DFT results

Cd5ZnSSe5 (R3), +1% biaxial strain in the (0001) plane / Stillinger-Weber (force field) (remark: without LO-TO splitting) / highest zone-center phonon: 351 cm⁻¹
gallium vanadate (P2/c) / r²SCAN (remark: without LO-TO splitting) / highest zone-center phonon: 838 cm⁻¹
IrTa₂W (Fm3̄m) / PBEsol (remark: without LO-TO splitting) / highest zone-center phonon: 185 cm⁻¹
CaMg2Ag2 (I4/mmm) / PET-OMat-S (machine-learned potential) (remark: without LO-TO splitting) / highest zone-center phonon: 257 cm⁻¹
chalcopyrite MgP₂Sn / r²SCAN+D3(BJ)-ATM (remark: without LO-TO splitting) / highest zone-center phonon: 371 cm⁻¹
ReS₈Sn₂Ti (C2/m), fixed ZrReSn₂S₈ cell / r²SCAN (remark: without LO-TO splitting) / highest zone-center phonon: 357 cm⁻¹
BiCd₂O₆Y (R3) / PET-OMat-S (machine-learned potential) (remark: without LO-TO splitting) / highest zone-center phonon: 594 cm⁻¹
TaNb4Mo (Cmmm) / PBEsol (remark: without LO-TO splitting) / highest zone-center phonon: 236 cm⁻¹
YAlO3 (Pnma), at 3 GPa / r²SCAN (remark: without LO-TO splitting) / highest zone-center phonon: 754 cm⁻¹
BaMg₂Zn₂ (I4/mmm) / PBEsol (remark: without LO-TO splitting) / highest zone-center phonon: 221 cm⁻¹
GeW (P2₁3), uniaxially strained by -3% along [111] / PBEsol (remark: without LO-TO splitting) / highest zone-center phonon: 314 cm⁻¹
2H-silver, applied [0001]–[112̄0] shear of +2.25% / PET-OMat-S (machine-learned potential) (remark: without LO-TO splitting) / highest zone-center phonon: 158 cm⁻¹